Within HSE06-D3(BJ)//r2SCAN+rVV10, the reaction [C5H5N]* + Ru(tmm)(CO)3 → [C5H5N]Ru(tmm)(CO)2* + CO (Ru(tmm)(CO)3 = tricarbonyl(trimethylenemethane)ruthenium) at a full inhibitor layer of pyridine (bound by pyridine → C5H4N* + H*; 2.0 per nm²) on amorphous MoO3 with 4.1 OH per nm² (a model of molybdenum's native oxide) (1.46 nm² cell) (remark: not checked against measurements; a structure isn't fully relaxed; one patch of a glass that a learned potential made) is found to have a reaction energy (from the separated reactants to the adsorbed products) of 0.97 eV.

The reaction O-H* + Ru(EtCp)2 → O-Ru(EtCp)* + EtCpH (Ru(EtCp)2 = bis(ethylcyclopentadienyl)ruthenium) on (-111) facet of monoclinic HfO2 bearing 2.3 terminal and 2.3 bridging hydroxyl (OH) groups per square nanometer (1.31 nm² cell, gas at 10 Pa) was studied in transition-state theory on optB88-vdW//r2SCAN+rVV10 (remark: r2SCAN+rVV10 missed its lab check on sticking probabilities; an upper limit), where its log10 of the net rate per site in s⁻¹, ignoring competing reactions (150 °C) equals -12.2, its log10 of the net rate per site in s⁻¹, ignoring competing reactions (250 °C) equals -8.9, its log10 of the net rate per site in s⁻¹, ignoring competing reactions (350 °C) equals -7.0 and its log10 of the net rate per site in s⁻¹, ignoring competing reactions (450 °C) equals -5.9.

Within transition-state theory on r2SCAN+rVV10, the reaction [CH3O3S]* + Mo(CO)6 → [CH3O3S]Mo(CO)5* + CO at a full inhibitor layer of methanesulfonic acid (bound by MeSO3H → CH3SO3* + ½ H2; 5.6 per nm²), less one molecule per cell, on clean TiN(100) surface (1.78 nm² cell, gas at 10 Pa) (remark: not checked against measurements; with estimated vibrations) is found to have a Arrhenius activation energy of the reaction from the adsorbed state (250 °C) of 1.38 eV, a log10 of the prefactor of the reaction from the adsorbed state in s⁻¹ (250 °C) of 10.6, a log10 of the rate constant of the reaction from the adsorbed state in s⁻¹ (250 °C) of -2.7, a log10 of the reverse rate constant in s⁻¹ (250 °C) of 3.9, a Arrhenius activation energy of desorption of the gaseous product (250 °C) of 0.93 eV and a log10 of the prefactor of desorption of the gaseous product in s⁻¹ (250 °C) of 17.4.

The reaction Mo(PhEt)2 → Mo(PhEt)* + PhEt (Mo(PhEt)2 = bis(ethylbenzene)molybdenum) on amorphous SiO2 with 4.1 Si-CH3 groups/nm² (1.45 nm² cell, gas at 10 Pa) was studied in transition-state theory on r2SCAN+rVV10 (remark: this method missed its lab check on sticking probabilities; a higher saddle may lie on the way; a lower path may exist; an unconfirmed saddle; from a constrained structure, not a true saddle; may include the release of crowding strain; one patch of a glass that a learned potential made; the slab may have a lower form), where its Arrhenius activation energy of the reaction from the adsorbed state (250 °C) equals 1.71 eV, its log10 of the prefactor of the reaction from the adsorbed state in s⁻¹ (250 °C) equals 13.7, its log10 of the rate constant of the reaction from the adsorbed state in s⁻¹ (250 °C) equals -2.8 and its log10 of the reaction probability per collision (250 °C) equals -21.0.

Within transition-state theory on optB88-vdW//r2SCAN+rVV10, the reaction Ru(EtCp)2 → C14H17Ru* + H* (by C-H scission; Ru(EtCp)2 = bis(ethylcyclopentadienyl)ruthenium) at a full inhibitor layer of (diethylamino)trimethylsilane (bound by SiMe3(NEt2) → SiC7H18N* + ½ H2; 1.9 per nm²), less one molecule per cell, on clean Ru(0001) surface (1.57 nm² cell, gas at 10 Pa) (remark: not checked against measurements; an unconfirmed saddle; the inhibitors move aside, over an unknown barrier; with estimated vibrations) is found to have a Arrhenius activation energy of the reaction from the adsorbed state (250 °C) of 0.97 eV, a log10 of the rate constant of the reaction from the adsorbed state in s⁻¹ (250 °C) of 3.7, a log10 of the reverse rate constant in s⁻¹ (250 °C) of 7.3 and a log10 of the reaction probability per collision (250 °C) of 0.0.

The reaction C2H5S* → C2H5* + S* at a full inhibitor layer of diethyl disulfide (bound by Et2S2 → 2 C2H5S*; 2.6 per nm²) on clean Mo(110) surface (1.54 nm² cell) was studied in transition-state theory on r2SCAN+rVV10 (remark: this method missed its lab check on layers' densities and losses; the products may lie far above their lowest places; with estimated vibrations), where its log10 of the reverse rate constant in s⁻¹ (250 °C) equals 1.2.

Within transition-state theory on rev-vdW-DF2//r2SCAN+rVV10, the reaction C5H9O2* → C5H9O* + O* at a full inhibitor layer of pivalic acid (bound by tBuCOOH → C5H9O2* + ½ H2; 3.4 per nm²) on clean Cu(111) surface (1.48 nm² cell) (remark: r2SCAN+rVV10 missed its lab check on layers' densities and losses; other bonds change too; the products may lie far above their lowest places; with estimated vibrations) is found to have a log10 of the reverse rate constant in s⁻¹ (250 °C) of 11.2.

The reaction Ru(cymene)(chd·H)* + H2 → RuH(cymene)(chd·H)* + H* (with that H on an atom that held the fragment, and then RuC16H24 leaves to the gas) on amorphous TiO2 with 4.1 OH per nm², functionalized through O-H* + Ru(cymene)(chd) → O-Ru(cymene)(chd·H)*, chd = cyclohexadiene (1.46 nm² cell) was studied in HSE06-D3(BJ)//r2SCAN+rVV10 (remark: not checked against measurements; a lower path may exist; one patch of a glass that a learned potential made), where its activation barrier (from the adsorbed state) equals 1.12 eV and its transition-state energy (relative to the separated reactants) equals 1.01 eV.